[optB88-vdW] In₇P₄Sb₃ (R3m, #160) (remark: doubtful: it includes the strain energy of another functional's geometry): E_form = -0.11 eV per atom
[WC] BaS₃Sn₂ (P-3m1, #164) (remark: doubtful: it includes the strain energy of another functional's geometry): E_form = -0.97 eV per atom
[PBEsol+D3] CaS₂Sr (R-3m, #166): E_form = -2.43 eV per atom
[r2SCAN] HgNaS₄Sb (I-4, #82): E_form = -0.45 eV per atom
[LDA] A15 Nb₃Sb: E_form = -0.35 eV per atom
[PET-OMAD-S (machine-learned potential)] Te₂Ti₃ (I4/mmm, #139) (remark: doubtful: it includes the strain energy of another functional's geometry): E_form = -0.56 eV per atom
[MS2] MgZnZr₂ (P4/mmm, #123): E_form = -0.07 eV per atom
[WC] HgSe₂Zn (I-42d, #122) (remark: doubtful: it includes the strain energy of another functional's geometry): E_form = -0.44 eV per atom
[PET-OMAD-S (machine-learned potential)] NSc₂Sn (Immm, #71) (remark: doubtful: it relaxed to a cell whose proportions differ from the given one's by over 8%): E_form = -0.81 eV per atom
[HSE06] Ga₂TaV (Amm2, #38): E_form = -0.19 eV per atom
[r2SCAN] GaNiSn (F-43m, #216): E_form = -0.25 eV per atom
[PBEsol] HfZr3Ga4Sb4 (I4mm): E_form = -0.48 eV per atom
[LDA] YZnGa (P63mc): E_form = -0.66 eV per atom
[HSE06] Rb6OTe2 (P-3m1) (remark: doubtful: it includes the strain energy of another functional's geometry): E_form = -1.05 eV per atom
[SevenNet-0 (machine-learned potential)] CuNiPt₂ (Pmmm, #47): E_form = -0.11 eV per atom
[r2SCAN+D3(BJ)-ATM] Bi₂O₆Te (Ccce, #68): E_form = -1.20 eV per atom
[PBEsol] As₅BGa₂In₂ (I-4m2, #119): E_form = -0.04 eV per atom
[HSE06] KRbGeAs2 (Ima2): E_form = -0.46 eV per atom
[MACE-MPA-0 (machine-learned potential)] ZrInZn2 (I-4m2): E_form = -0.12 eV per atom
[TM] A15 SnV₃: E_form = -0.19 eV per atom; vs lab value: formation enthalpy = -66.9 kJ/mol (cubic, 298 K)
[r2SCAN-L] C₄Hf₃Ti (Pmmm, #47) (remark: doubtful: it includes the strain energy of another functional's geometry): E_form = -1.06 eV per atom
[PBEsol+D3] SbGaSSe2 (R3m): E_form = -0.45 eV per atom
[r2SCAN] CdLi₂Se₄Si (I-42m, #121): E_form = -0.97 eV per atom
[r2SCAN] divanadium hydride (V₂H) (C222, #21): E_form = -0.19 eV per atom